Simulation summary

r²SCAN+rVV10 run on SiTe2(10-10) on top of YTaO4(010) finished: smallest cross-interface atomic separation = 3.03 Å, dipole potential step across the interface = -0.31 eV
r²SCAN run on crystalline CdW gate electrode on HfO2 (remark: a learned potential made the glass; this method failed its lab check) finished: effective work function of the metal on the dielectric = 3.839 eV
r²SCAN+rVV10 run on Pm-3m LuMg(110) on P-4m2 Si3Ge(112) [diamond structure (110)] finished: smallest cross-interface atomic separation = 2.72 Å, dipole potential step across the interface = -1.02 eV
r²SCAN+rVV10 run on cubic GeTe(100) on top of RbAgO(110) finished: W_sep = 0.39 J/m^2, smallest cross-interface atomic separation = 2.62 Å, dipole potential step across the interface = 1.35 eV
r²SCAN+rVV10 with HSE06 band edges run on InGaO3(0001)/ZrSiO4(100) heterostructure finished: Ev(InGaO3) - Ev(ZrSiO4) = -0.34 eV, Ec(InGaO3) - Ec(ZrSiO4) = -3.53 eV
r²SCAN+rVV10 run on TmAu(110) on top of GaGeTe(0001) (remark: this method failed a lab check: work of separation) finished: W_sep = 0.84 J/m^2
a dielectric-dependent hybrid+SOC run on interface of β-Al0.5In0.25Ga1.25O3 with β-AlGaO3 (substrate: β-Ga2O3(010)) (remark: this method failed a lab check: barrier for holes) finished: Ev(β-Al0.5In0.25Ga1.25O3) - Ev(β-AlGaO3) = 0.090 eV
r²SCAN run on YPt3 on c-BN(001) finished: interface energy per unit area = 3.36 J/m^2
r²SCAN run on interface between Ni3Si and GaN(0001) finished: interface energy per unit area = 1.92 J/m^2
r²SCAN run on largely disordered Zr3Ru gate electrode on HfSiO4, with 2 O/nm² at the interface (remark: a learned potential made the glass) finished: metal work function after separation from the dielectric = 3.439 eV, work per unit area to separate the interface without relaxation = 2.936 J/m^2
HSE run on BeTe(100)/GaAs(100) heterostructure, coincidence cell 2 finished: Ev(BeTe) - Ev(GaAs) = 0.14 eV
r²SCAN+rVV10 run on SrF2(111) on top of graphene (remark: this method missed its lab check) finished: out-of-plane static dielectric constant of the film = 6.40
r²SCAN+rVV10 run on LaFeO3(100) on top of MgAl2O4(110) finished: W_sep = 2.96 J/m^2, smallest cross-interface atomic separation = 1.81 Å, dipole potential step across the interface = -0.52 eV
r²SCAN run on Al on Si(111) finished: interface energy per unit area = 0.90 J/m^2
r²SCAN+rVV10 run on CaPtF6(01-12) on top of AgAlTe2(101) finished: W_sep = 0.83 J/m^2, smallest cross-interface atomic separation = 1.70 Å, dipole potential step across the interface = 0.56 eV
r²SCAN run on Hf3Ta on amorphous ZrO2 (remark: a learned potential made the glass) finished: metal work function after separation from the dielectric = 3.551 eV, work per unit area to separate the interface without relaxation = 4.703 J/m^2
r²SCAN+rVV10 run on Fm-3m Co2MnSi(211) on Pnma SrCaSi(001) finished: smallest cross-interface atomic separation = 2.31 Å, dipole potential step across the interface = 1.91 eV
r²SCAN+rVV10 with HSE06 band edges run on SrTa4O11(10-12)/hexagonal MoS2(0001) heterostructure finished: Ev(SrTa4O11) - Ev(MoS2) = -1.35 eV, Ec(SrTa4O11) - Ec(MoS2) = 2.11 eV
r²SCAN with HSE06 band edges run on TaY gate electrode on HfO2 (remark: a learned potential made the glass; doubtful) finished: p-type SBH = 4.562 eV
r²SCAN run on amorphous SiO2/largely crystalline HfO2 with an oxide layer of 50% Gd and 50% Y (remark: a learned potential made the glass) finished: threshold voltage shift ΔVth = -0.500 V, added stack thickness Δt = 2.609 Å, formation energy per cation from the crystalline oxide = -0.080 eV
r²SCAN+rVV10 with HSE06 band edges run on single-layer GaSe in contact with Mo(100) (remark: the sheet didn't stay whole; this method failed a lab check: a barrier's change between two contacts, against spectra) finished: n-type SBH = 1.758 eV, p-type SBH = 1.23 eV
r²SCAN+rVV10 run on NdTe(100) on top of cubic CdSe(110) (remark: this method failed a lab check: work of separation) finished: W_sep = 0.73 J/m^2
r²SCAN run on crystalline Pt3Mo gate electrode on ZrO2, with 4.5 O/nm² at the interface (remark: a learned potential made the glass) finished: metal work function after separation from the dielectric = 6.135 eV, work per unit area to separate the interface without relaxation = 3.025 J/m^2
r²SCAN with HSE06 band edges run on interface between Au and AlGaSb2(001) (remark: this method failed a lab check: a barrier's change between two contacts on one III–V crystal; this method failed a lab check: a barrier's change between two nitrides or other such compounds on Si or Ge) finished: n-type SBH = 0.54 eV, p-type SBH = 0.31 eV
r²SCAN run on interface between YC2 and Si(100) finished: interface energy per unit area = 0.09 J/m^2
r²SCAN+rVV10 run on Au(111)–ZnWO4(010) (wolframite structure) interface finished: interfacial distance = 2.58 Å
r²SCAN+rVV10 with HSE06 band edges run on Zn(0001) on a ZrSe3(001) substrate (remark: this method failed a lab check: a barrier's change between two metals on one substrate) finished: n-type SBH = 0.36 eV, p-type SBH = 0.59 eV
r²SCAN run on Ir on diamond(110) finished: interface energy per unit area = 4.18 J/m^2
r²SCAN+rVV10 with HSE06 band edges run on orthorhombic BaTiO3(010)/cubic La2O3(110) heterostructure finished: Ev(BaTiO3) - Ev(La2O3) = -0.28 eV, Ec(BaTiO3) - Ec(La2O3) = -1.67 eV
r²SCAN+rVV10 run on Ag(111)–ZnF2(110) (rutile structure) interface finished: interfacial distance = 2.09 Å
a dielectric-dependent hybrid+SOC run on interface of PbTiO3 with LaScO3 (substrate: PrScO3(001)) (remark: this method failed a lab check: barrier for electrons) finished: Ec(LaScO3) - Ec(PbTiO3) = 2.700 eV
r²SCAN+rVV10 run on TmNiSb(110) on top of BaSrTi2O6(100) [perovskite (110)] finished: W_sep = 1.75 J/m^2, smallest cross-interface atomic separation = 1.98 Å, dipole potential step across the interface = 0.10 eV